Calculated properties

Calculations on a single Si vacancy in the near-interface region of Si<sub>2</sub>N<sub>2</sub>O on (001)-oriented Si (5.2 Å from interface 1 into the Si, bonded to 4 Si atoms) with DFT-HSE06 (remark: one site in one model; a nearby site is lower; a lower state of another sort isn't counted; this method missed its lab check) yield an ε(0/-1) − E<sub>VBM</sub>, Si of 0.97 eV, a distance of the (0/-1) trap level below E<sub>C</sub> of Si of 0.15 eV, an E(0/-1) − E<sub>V</sub>, with E<sub>V</sub> of amorphous Si<sub>2</sub>N<sub>2</sub>O of 2.46 eV and a trap depth below the conduction band of amorphous Si<sub>2</sub>N<sub>2</sub>O, 0/-1 transition of 2.55 eV.
With DD-PBE0 on HSE06 geometries, we obtain for a Ti<sub>Mg</sub>-B<sub>Mg</sub> pair in B1 magnesia (charge -1, spin 1, about Cs symmetry, nucleus: O with 4 Mg at 1.89 to 2.09 Å and 1 Ti at 2.08 Å, 2.08 Å from the atom with the most spin) a ¹⁷O hyperfine coupling (A<sub>xx</sub> + A<sub>yy</sub> + A<sub>zz</sub>)/3 of 13.2 MHz, a uniaxial hyperfine constant b of the oxygen-17 nucleus (A∥ = a + 2b) of 1.59 MHz, an eQV_zz/h at the ¹⁷O nucleus of 3.75 MHz and a Voronoi spin population of the atom of -0.007 electrons.
Calculations on a bilayer of PtSSe (Se-Pt-S from the bottom) on H-MoTe2 in AbA BcA stacking (stacking written from the bottom layer up, anion sites capitalized, lattice mismatch fully accommodated by strain) with optB86b-vdW (remark: not checked against measurements) yield an E<sub>v</sub> vs. top-surface vacuum level of -6.051 eV and an E<sub>CBM</sub> − E<sub>vac</sub> (top side) of -5.025 eV.
With r²SCAN on HSE06 geometries, we obtain for a W<sub>Hf</sub>-Ca<sub>Hf</sub> pair in monoclinic hafnium dioxide [P2<sub>1</sub>/c] (charge +1, spin 1/2, about C1 symmetry, nucleus: W with 7 O at 1.81 to 2.30 Å, part of the defect, 3.76 Å from the atom with the most spin) (remark: this charge is never the stable one) a Voronoi spin population of the atom of -0.001 electrons.
Calculations on Zn diffusing along the Σ11 (113)[1-10] STGB of fcc Ir with DFT-PBEsol (remark: the same calculation in r2SCAN missed its lab check) yield a relative energy of substitutional Zn, referenced to the most stable Zn state there of 0.00 eV and an energy of the Zn–vacancy complex on Ir sites above the most stable Zn configuration there of 1.46 eV.
With scalar-relativistic LDA, we obtain for an isolated neutral Os–Tl atom pair (pair energy minus the sum of the isolated-atom energies, lowest state found) (remark: not checked against measurements) an interaction energy at a separation of 1 Å of 347.0 eV and an interaction energy at a separation of 1.1 Å of 220.1 eV.
With RPBE on r²SCAN+rVV10 geometries, we obtain for isolated Cs atom on defective free-standing ML 1T-TiS<sub>2</sub> (one V_S, upper S sublayer) (remark: the same calculation in r2SCAN+rVV10 missed its lab check) a binding energy at the most stable site, relative to the free atom (positive = bound) of 2.90 eV, an energy of the transition state for crossing the sheet, with the free atom as zero of 3.08 eV, an energy of the most strongly bound site measured from the adatom state on the pristine sheet of 0.12 eV and an energy of the penetration transition state referenced to the adatom on the pristine sheet of 6.10 eV.
Calculations on the ligand transfer F* + BFCl2 → Cl* + BF2Cl, which hands Cl to a top Li atom (originally bonded to 5 F) on (100) surface of LiF (in-plane supercell area: 1.18 nm2) with r²SCAN+rVV10 (remark: not checked against measurements) yield a lowest bound-state energy found, referenced to the separated reactants of -1.27 eV and a reaction energy from the most stable bound state found to the separated products of 0.93 eV.
With DFT-r2SCAN, we obtain for the Si vacancy at the Frank partial of vacancy type in Si [Fd-3m] (Burgers vector 1/3⟨111⟩, line along ⟨110⟩, fault plane (111), core structure: 5/7 ring, with every atom fourfold, one defect per 15.4 Å of line) (remark: this method missed its lab check; may include the metastable core's own relaxation) a dislocation binding energy for a Fermi level 0.15 eV above the valence band maximum, positive if attractive of 2.95 eV and a dislocation binding energy for a Fermi level 0.54 eV above the valence band maximum, positive if attractive of 2.83 eV.
Calculations on an O atom (bonded to 2 In and 1 Ga; 2.72 Å from the defect) at an O vacancy holding one H (charge +1; as H on metal; the missing O was bonded to 1 In and 2 Ga; nearest metals Ga at 1.8 Å, Ga at 1.9 Å, In at 2.1 Å, Ga at 3.0 Å and Ga at 3.3 Å) in amorphous In-Ga-O with In:Ga = 1:2 with DFT-r2SCAN (remark: such values missed their lab check; a learned potential made the glass) yield an oxygen-17 quadrupolar coupling C_Q of 4.64 MHz and an asymmetry parameter of the nuclear quadrupole interaction of 0.39.
With DFT-HSE06, we obtain for near-interfacial V_O defect with one H atom added, a-HfO<sub>2</sub> on a-Al<sub>2</sub>O<sub>3</sub> (5.0 Å from interface 1 on the amorphous Al<sub>2</sub>O<sub>3</sub> side) (remark: one site in one model) a M<sub>tot</sub> (spin) for charge state -1 of 0.00 μB, a d(H–Al), shortest bond of the H atom, q = -1 of 1.559 Å and an IAO partial charge on H (charge state -1) of -0.26 e.
With HISS, we obtain for a single Ge vacancy in the near-interface region of Al<sub>2</sub>O<sub>3</sub> on (001)-oriented Ge (Al<sub>2</sub>O<sub>3</sub> on the upper Ge(001) face, interface 1, 7.6 Å into the Ge, site with 4 Ge bonds, E<sub>F</sub> = E<sub>VBM</sub>(Ge), μ from Ge) (remark: one site in one model; not converged with the cell's size; not checked against measurements) an E<sub>form</sub>(q = 0) of 3.54 eV, an E<sub>form</sub>(q = -1) of 3.69 eV and an E<sub>form</sub>(q = -2) of 4.03 eV.